Calculated properties

Calculations on the reaction S(g) → S(surface) on initially bare TiN(100), after adsorbing 16.8 S per nm² (0.71 nm² cell) with RPBE//r2SCAN+rVV10 (remark: not checked against measurements; a rebuilt layer, which a real surface needn't reach; the slab may be too thin) yield a ΔE_r averaged over coverage from 0 to this value of -2.73 eV.
Calculations on the reaction H2O(g) → O(surface) + H2(g) on 0.8 O per nm² adsorbed on fully H-capped Ge(111) (one H on every topmost Ge) (in-plane supercell area: 1.25 nm2) with RPBE//r2SCAN+rVV10 (remark: r2SCAN+rVV10 missed its lab check on metals) yield a ΔE_r averaged over coverage from 0 to this value of 0.10 eV.